DFT results

PBEsol on r2SCAN geometries gives Be migration by the vacancy mechanism in HfN (Fm-3m) (on N's site, paired with a vacancy of N) (remark: not checked against measurements; activation energies built on it missed their lab check) an activation energy for migration in three dimensions of 4.02 eV and an energy of the highest solute–vacancy exchange transition state above the lowest-energy solute–vacancy pair of 4.02 eV.
RPBE on r2SCAN geometries gives Ag migration by the vacancy mechanism in OsAl (Pm-3m) (on Os's site, paired with a vacancy of Os) (remark: not checked against measurements; an upper bound; activation energies built on it missed their lab check) an activation energy for migration in three dimensions of 2.91 eV and an energy of the highest solute–vacancy exchange transition state above the lowest-energy solute–vacancy pair of 1.65 eV.
DFT (PBEsol) predicts that diffusion of the interstitial B in bulk NiAl (remark: the same calculation in r2SCAN missed its lab check) has a barrier to migration of 0.15 eV.
DFT (r2SCAN) predicts that vacancy-mediated Os diffusion in Ru2Al3 (I4/mmm) (on the Ru sublattice, in a pair with one Ru vacancy) (remark: not checked against measurements; an upper bound; activation energies built on it missed their lab check) has an in-plane migration barrier, (001) plane of 3.32 eV, an E_m (3D), upper bound of 7.31 eV and an energy of the highest solute–vacancy exchange transition state above the lowest-energy solute–vacancy pair of 3.12 eV.
PBEsol on r2SCAN geometries gives Be migration by the interstitial mechanism in TiTaN2 (I41/amd) (an ordered alloy) (remark: not checked against measurements) a migration energy along [100] of 1.70 eV, an activation energy for migration in three dimensions of 1.84 eV and a formation energy of the highest transition state for Be migration, referenced to bulk Be of 5.68 eV.
DFT (r2SCAN) gives vacancy-mediated Zr diffusion in Pd2Si (P-62m) (on the Pd sublattice, in a pair with one Pd vacancy) (remark: not checked against measurements; activation energies built on it missed their lab check) an in-plane migration barrier, (001) plane of 1.38 eV, an E_m (3D), upper bound of 2.04 eV and an energy of the highest solute–vacancy exchange transition state above the lowest-energy solute–vacancy pair of 1.32 eV.
RPBE gives diffusion of the pair of substitutional S and a vacancy on Si sites along the Σ11 (113)[1-10] symmetric tilt grain boundary in fluorite NiSi2 (remark: not checked against measurements) a migration barrier along [1-10] of 1.53 eV, a migration barrier along [33-2] of 2.44 eV, a minimum migration barrier over directions, relative to the bulk value of 0.16 eV and a migration barrier in the easiest direction minus the bulk's, plus the segregation energy of -1.16 eV.
RPBE on r2SCAN geometries gives vacancy-mediated Ge diffusion in Hf (P63/mmc) (on the Hf sublattice, in a pair with one Hf vacancy) (remark: not checked against measurements) an in-plane migration barrier, (001) plane of 0.74 eV, an E_m (3D), upper bound of 0.88 eV, an energy of the highest solute–vacancy exchange transition state above the lowest-energy solute–vacancy pair of 0.72 eV and a binding energy of the solute–vacancy pair (positive values mean binding) of 0.15 eV.